Simulation summary

Task: estimate the HSE06+D3(BJ) result for triclinic C₈H₆N₂O₂Te₄ (P1̄) (+3% biaxial strain in the (010) plane, other dimensions held).
Answer: computed band gap 0.30 eV

Task: estimate the r2SCAN0 result for triclinic Cu₂ZnSnS₂Se₂ (P1).
Answer: computed band gap 1.81 eV

Task: estimate the r2SCAN+rVV10 result for monoclinic C₁₄H₁₄Cl₂N₂O₄Pt (C2/c) (at 1.5 GPa).
Answer: computed band gap 2.29 eV

Task: estimate the HSE06 hybrid DFT result for rhombohedral NaRuBiSbO₆ (R3) (+2.4% biaxial strain in the (0001) plane, other dimensions held).
Answer: computed band gap 0.00 eV

Task: estimate the r2SCAN meta-GGA result for orthorhombic intermetallic La₄PdAg₃ (Pmm2) (+1.5% biaxial strain in the (001) plane).
Answer: computed band gap 0.00 eV

Q: What does rVV10 give for triclinic C₃H₅NTe₂ (P1̄)?
A: The computed band gap is 1.70 eV.

Q: What does HSE12s give for hexagonal intermetallic RhGa₂Al₆ (P6̄2m)?
A: The computed band gap is 0.00 eV.

Task: estimate the HSE06 hybrid DFT result for tetragonal NaCaIrH₆ (sodium calcium iridium hydride) (P4/nmm) (+1.6% biaxial strain in the (001) plane, other dimensions held).
Answer: computed band gap 4.77 eV

Task: estimate the r2SCANh result for trigonal In₅Ga₃Te₄Se₄ (P3m1) (-1.5% biaxial strain in the (0001) plane).
Answer: computed band gap 1.03 eV

Q: What does HSE06 hybrid DFT give for rhombohedral PbCd₄S₅ (lead cadmium sulfide) (R3m)?
A: The computed band gap is 2.14 eV.

Task: estimate the HSE06 hybrid DFT result for hexagonal intermetallic NpAlGa (P6/mmm) (P6/mmm order with 20% unlike pairs).
Answer: computed band gap 0.00 eV

Task: estimate the DFT-LDA result for 1T-HfTe₂ (-1.6% uniaxial strain along [11-20]).
Answer: computed band gap 0.00 eV

Task: estimate the HSE06@PBE result for monoclinic Ga₄Se₃S (Cm) (+1.5% shear strain between [010] and [100]).
Answer: computed band gap 1.89 eV

Task: estimate the vdW-DF result for Ni6In2BiSb (P-6m2).
Answer: computed band gap 0.00 eV

Task: estimate the vdW-DF-C09 result for orthorhombic intermetallic Ca₂Ir₂Al (Immm) (+0.75% uniaxial strain along [001]).
Answer: computed band gap 0.00 eV

Task: estimate the HSEsol+SOC result for cubic Ca₃MgO (calcium magnesium oxide) (Pm3̄m).
Answer: computed band gap 0.00 eV

Task: estimate the HISS result for orthorhombic TaNbNi₂Si₂ (tantalum niobium nickel silicide) (Pmn2₁) (at 4 GPa).
Answer: computed band gap 0.00 eV

Task: estimate the HISS result for alpha-NiMoO₄ (C2/m) (+2.4% biaxial strain in the (001) plane, other dimensions held).
Answer: computed band gap 5.00 eV
Experimentally, unstrained NiMoO4 (C2/m) has an optical gap of 2.81 eV (powder, UV-Vis diffuse reflectance).

Q: What does DFT (PBEsol) give for triclinic intermetallic Cd₂Ga₂Sn₃ (P1)?
A: The computed band gap is 0.00 eV.

Task: estimate the vdW-DF-cx result for rhombohedral Pb₃CdS₂Se₂ (R3m) (-0.75% biaxial strain in the (11-20) plane).
Answer: computed band gap 0.56 eV

Task: estimate the M06-SX result for tetragonal ZnSn₂O₃ (zinc tin oxide) (P4mm).
Answer: computed band gap 1.78 eV

Q: What does RS-DDH give for rhombohedral TlGaF₆ (thallium gallium fluoride) (R3̄)?
A: The computed band gap is 6.75 eV.

Q: What does r2SCAN meta-GGA give for Z phase (NbCrN)?
A: The computed band gap is 0.00 eV.

Q: What does HSE06 hybrid DFT give for tetragonal NiTaF₆ (nickel tantalum fluoride) (I4/mmm) (remark: doubtful)?
A: The computed band gap is 0.95 eV.